With r²SCAN+rVV10, we obtain for one K atom on a free-standing pristine MoS₂ monolayer with the trigonal prismatic 1H structure (at the relaxed adatom position) (remark: the spin state depends on the k-mesh) a site-projected moment of K (Hirshfeld scheme) of 0.00 μB and a net magnetic moment (spin) of 1 μB.